r2SCAN meta-GGA gives ZnO (P63mc) with In on 6.25% of the Zn sites (2.6×10²¹ cm⁻³) (periodic array of neutral dopants, at the undoped r2SCAN lattice) (remark: the same calculation in HSE06 missed its lab check) a change in optical m* on switching on spin-orbit coupling for the pristine host in the rigid-band approximation (RBA) at the same n-type carrier density of 0.0 %. r2SCAN meta-GGA predicts that Si3Ge (P-4m2) with Bi on 6.25% of the Ge sites (7.5×10²⁰ cm⁻³) (ordered alloy, periodic array of neutral dopants, at the undoped r2SCAN lattice) (remark: the same calculation in HSE06 missed its lab check) has a change in optical m* on switching on spin-orbit coupling for the pristine host in the rigid-band approximation (RBA) at the same n-type carrier density of 0.0 %. r2SCAN meta-GGA predicts that Si-substituted InP (F-43m, 3.7% Si occupancy on the In site, 7.3×10²⁰ cm⁻³) (periodic neutral dopants, pristine r2SCAN+rVV10 cell) (remark: the same calculation in HSE06 missed its lab check) has a change in optical m* on switching on spin-orbit coupling for the pristine host in the rigid-band approximation (RBA) at the same n-type carrier density of 1 %. r²SCAN on r²SCAN+rVV10 geometries gives 2H-phase MoSe2 (P63/mmc) with 2% Ta-for-Mo substitution (dopant concentration 3.2×10²⁰ cm⁻³) (layered bulk crystal, periodically repeated neutral dopants, lattice parameters fixed at the undoped r2SCAN+rVV10 values) (remark: the same calculation in HSE06 missed its lab check) a relative spin-orbit correction to the hole conductivity mass (host bands held rigid, equal hole density) of -1 %. r²SCAN on r²SCAN+rVV10 geometries predicts that 2H-phase MoSe2 (P63/mmc) with 4.17% Ta-for-Mo substitution (dopant concentration 6.7×10²⁰ cm⁻³) (layered bulk crystal, periodically repeated neutral dopants, lattice parameters fixed at the undoped r2SCAN+rVV10 values) (remark: the same calculation in HSE06 missed its lab check) has a relative spin-orbit correction to the hole conductivity mass (host bands held rigid, equal hole density) of 0.0 %. r2SCAN meta-GGA gives ZnO:La (P63mc, [La] = 1.2×10²¹ cm⁻³, 2.78% of Zn sites) (neutral dopants on a regular lattice, r2SCAN cell of the dopant-free crystal) (remark: the same calculation in HSE06 missed its lab check) a change in optical m* on switching on spin-orbit coupling for the pristine host in the rigid-band approximation (RBA) at the same n-type carrier density of 0.0 %. r2SCAN meta-GGA gives silicon (space group Fd-3m) substitutionally doped with gallium to 7.7×10²⁰ atoms/cm³ (1.56 atomic percent) (neutral dopants on a regular lattice, r2SCAN cell of the dopant-free crystal) (remark: the same calculation in HSE06 missed its lab check) a relative spin-orbit correction to the hole conductivity mass (host bands held rigid, equal hole density) of 2 %. r2SCAN meta-GGA gives Sb-substituted 4H-SiC (P63mc, 2.78% of C atoms replaced, dopant density 1.3×10²¹ cm⁻³) (periodic array of neutral dopants, site beside 4 Si (hexagonal), at the undoped r2SCAN lattice, site symmetry 3m) (remark: the same calculation in HSE06 missed its lab check; another form is close in energy, and other methods may prefer it) a change in optical m* on switching on spin-orbit coupling for the pristine host in the rigid-band approximation (RBA) at the same n-type carrier density of 0.0 %.